amorphous InGaZnO4 of low density (5.24 g/cm³), O atom (bonded to 2 In and 1 Zn; 1.60 Å from the defect) at interstitial H (charge +1; as a hydroxyl; nearest metals Zn at 2.4 Å, In at 2.5 Å, In at 2.7 Å, In at 2.7 Å and Zn at 3.6 Å) by HSE06 on r²SCAN geometries (remark: such values missed their lab check; a learned potential made the glass) -> ¹⁷O quadrupolar coupling constant C_Q 4.45 MHz